DFT results

* amorphous InGaZnO4 generated with a cooling rate of 270 K/ps, In atom (bonded to 5 O and 1 H; to 6 O without the defect; 2.29 Å from the defect) at an O vacancy holding one H (charge -1; as H on metal; the missing O was bonded to 2 In and 2 Zn; nearest metals Zn at 1.8 Å, In at 2.1 Å, Zn at 2.1 Å, In at 2.4 Å and Ga at 3.3 Å): DFT-r2SCAN (remark: not checked against measurements; a learned potential made the glass; it may ionize in a larger cell; metals trap two of the electrons, and in HSE06 such forms are almost never as stable as charge +1; without the cell's charged background, about 0.2 eV higher per unit of positive charge; with the core hole its sign may differ) In 1s XPS binding energy shift (initial-state approximation) referenced to the mean of all In sites in the defect-free film 0.03 eV, In 1s binding energy shift in the initial-state approximation, relative to the same atom without the defect 0.27 eV